Computed values

r2SCAN with HSE06 band edges run on HfO2 (Pca21), interstitial P finished: transition level above valence band (+5/+3) = 2.31 eV, transition level below conduction band (+5/+3) = 3.77 eV, transition level above valence band (+3/+1) = 3.44 eV, transition level below conduction band (+3/+1) = 2.65 eV, transition level above valence band (+1/-1) = 3.72 eV, transition level below conduction band (+1/-1) = 2.36 eV